Simulation summary

| crystal | symmetry | functional | remark | enthalpy of mixing ΔH_mix from the R-3m end members CuAlO2 and CuYO2 [meV/atom] |
|---|---|---|---|---|
| Cu3Y2AlO6 | C2/m | MACE-MPA-0 (machine-learned potential) | doubtful: the cell and its end members may not have kept one structure | 70.31 |
| Al2YCu3O6 | C2/m | DFT-PBEsol | doubtful: the cell and its end members may not have kept one structure | 75.11 |